| Formula | Case | Theory | Remark | Result |
|---|---|---|---|---|
| gas-phase reaction TiCp2Cl2 + NH3 → TiCpCl2(NH2) + CpH | - | ωB97M(2)//PBE0-D3(BJ) | not checked against measurements | ΔH_298K for the reaction 58.9 kJ/mol |
| gas-phase reaction Co(EtCp)2 → Co(cyclo[C(CH2)CHCHCHCH])(EtCp) + CH3 | - | ωB97M(2)//PBE0-D3(BJ) | not checked against measurements; far from the other functionals; a ground state's spin is unsure | ΔH_298K of reaction 178.5 kJ/mol |
| gas-phase reaction Al(C2H5)2Cp → Al(C2H5)Cp + C2H5 | - | PBE0-D3(BJ) | not checked against measurements | ΔH_298K of reaction 284.2 kJ/mol; ΔS_rxn (298 K, 1 bar) 193 J/(mol K) |
| the gas-phase reaction Te(tBu)2 + HF → Te(tBu)F + isobutane | - | ωB97M-V//PBE0-D3(BJ) | not checked against measurements | ΔH_298K for the reaction -6.2 kJ/mol; Gibbs free energy of reaction at 298 K and 1 bar -18 kJ/mol; Gibbs free energy of reaction at 500 K and 1 bar -26 kJ/mol; Gibbs free energy of reaction at 700 K and 1 bar -34 kJ/mol |
| gas-phase reaction Nb(OtBu)5 + NH3 → Nb(NH2)(OtBu)4 + tBuOH | - | ωB97M-V//PBE0-D3(BJ) | not checked against measurements | ΔH_298K for the reaction 43.3 kJ/mol; Gibbs free energy of reaction at 298 K and 1 bar 33 kJ/mol; Gibbs free energy of reaction at 500 K and 1 bar 23 kJ/mol; Gibbs free energy of reaction at 700 K and 1 bar 14 kJ/mol |
| gas-phase reaction Al(NHMe)3 → AlH(NHMe)2 + HN=CH2 | - | PBE0-D3(BJ) | not checked against measurements | ΔH_298K for the reaction 188.0 kJ/mol; ΔS_rxn at 298 K and 1 bar 159 J/(mol K) |
| gas-phase protolysis TiCpCl3 + CH3OH → Ti(CH3O)CpCl2 + HCl | - | PW6B95-D3(BJ)//ωB97X-D3(BJ) | the same calculation in ωB97M-V missed its lab check on transition metals' reaction enthalpies | 298 K reaction enthalpy 3.1 kJ/mol |
| gas-phase reaction GaMe2(NEtMe) → GaHMe2 + MeN=CHMe | - | CCSD(T)//PBE0-D3(BJ) | not checked against measurements | ΔH_298K for the reaction 128.2 kJ/mol |
| the gas-phase silylation MoOCl4 + Si2H6 → MoO(SiH3)Cl3 + SiH3Cl | - | ωB97M-V//ωB97X-D3(BJ) | not checked against measurements | 298 K reaction enthalpy -81.1 kJ/mol; Gibbs free energy of reaction at 100 °C and 1 bar -85.1 kJ/mol; Gibbs free energy of reaction at 200 °C and 1 bar -85.8 kJ/mol; Gibbs free energy of reaction at 300 °C and 1 bar -86.4 kJ/mol; Gibbs free energy of reaction at 400 °C and 1 bar -86.8 kJ/mol |
| gas-phase abstraction from NbBr5 by SiH3 to form NbBr4 and SiH3Br | - | ωB97M-V//ωB97X-D3(BJ) | this method missed its lab check on transition metals' reaction enthalpies | 298 K reaction enthalpy -206.4 kJ/mol; Gibbs free energy of reaction at 100 °C and 1 bar -212.5 kJ/mol; Gibbs free energy of reaction at 200 °C and 1 bar -213.6 kJ/mol; Gibbs free energy of reaction at 300 °C and 1 bar -214.6 kJ/mol; Gibbs free energy of reaction at 400 °C and 1 bar -215.5 kJ/mol |
| gas-phase reaction BH2Et → BH3 + C2H4 | - | ωB97M-V//PBE0-D3(BJ) | not checked against measurements | ΔH_298K for the reaction 142.0 kJ/mol; Gibbs free energy of reaction at 298 K and 1 bar 105 kJ/mol; Gibbs free energy of reaction at 500 K and 1 bar 79 kJ/mol; Gibbs free energy of reaction at 700 K and 1 bar 54 kJ/mol |
| gas-phase reaction NiI2 + NH3 → NiI(NH2) + HI | - | ωB97M(2)//PBE0-D3(BJ) | not checked against measurements | ΔH_298K for the reaction 105.1 kJ/mol |
| gas-phase reaction CoCp2 + HF → CoCpF + CpH | - | ωB97M(2)//PBE0-D3(BJ) | not checked against measurements; far from the other functionals; a ground state's spin is unsure | ΔH_298K for the reaction 187.3 kJ/mol |
| gas-phase abstraction from RhCl(CO)2 by SiCl3 to form Rh(CO)2 and SiCl4 | - | r2SCAN-D4//ωB97X-D3(BJ) | the same calculation in ωB97M-V missed its lab check on transition metals' reaction enthalpies | 298 K reaction enthalpy -46.4 kJ/mol |
| gas-phase reaction Al(OEt)3 + H2O → Al(OH)(OEt)2 + EtOH | - | PBE0-D3(BJ) | not checked against measurements | ΔH_298K for the reaction -0.3 kJ/mol; ΔS_rxn at 298 K and 1 bar 30 J/(mol K) |
| gas-phase reaction TiH4 + H2S → TiH3(SH) + H2 | - | CCSD(T)//PBE0-D3(BJ) | not checked against measurements | ΔH_298K for the reaction -146.0 kJ/mol |
| gas-phase reaction CH3CHCO → CH3CH + CO | - | CCSD(T)//PBE0-D3(BJ) | not checked against measurements | ΔH_298K of reaction 298.1 kJ/mol |
| silyl-transfer reaction Si(CH3)4 + SiH4 → CH3Si(CH3)2SiH3 + CH4 in the gas phase | - | PW6B95-D3(BJ)//ωB97X-D3(BJ) | not checked against measurements | 298 K reaction enthalpy -0.5 kJ/mol |
| gas-phase reaction Si3H8 → SiH3SiH + SiH4 | - | optB88-vdW//PBE0-D3(BJ) | - | ΔH_298K of reaction 221.4 kJ/mol |
| the gas-phase reaction P(OiPr)3 + NH3 → P(NH2)(OiPr)2 + iPrOH | - | ωB97M-V//PBE0-D3(BJ) | not checked against measurements | ΔH_298K for the reaction 43.1 kJ/mol; Gibbs free energy of reaction at 298 K and 1 bar 32 kJ/mol; Gibbs free energy of reaction at 500 K and 1 bar 21 kJ/mol; Gibbs free energy of reaction at 700 K and 1 bar 10 kJ/mol |
| gas-phase reaction WF6 + SiH(OSiH3)3 → W(Si(OSiH3)3)F5 + HF | second reactant: a molecular model of a hydride; surface modeled: silica | ωB97M-V//ωB97X-D3(BJ) | not checked against measurements | 298 K reaction enthalpy 146.8 kJ/mol; Gibbs free energy of reaction at 100 °C and 1 bar 152.4 kJ/mol; Gibbs free energy of reaction at 200 °C and 1 bar 154.2 kJ/mol; Gibbs free energy of reaction at 300 °C and 1 bar 155.8 kJ/mol; Gibbs free energy of reaction at 400 °C and 1 bar 157.4 kJ/mol |
| gas-phase reaction PtCl2(CO)2 → PtCl(CO)2 + Cl | - | PBE0-D3(BJ) | not checked against measurements | ΔH_298K of reaction 323.1 kJ/mol; ΔS_rxn (298 K, 1 bar) 155 J/(mol K) |
| gas-phase reaction InH2(NHtBu) → InH2(NH2) + Me2C=CH2 | - | CCSD(T)//PBE0-D3(BJ) | not checked against measurements | ΔH_298K for the reaction 63.7 kJ/mol |
| the gas-phase reaction Si(OMe)3(OEt) → Si(OH)(OMe)3 + C2H4 | - | CCSD(T)//PBE0-D3(BJ) | not checked against measurements | ΔH_298K for the reaction 51.5 kJ/mol |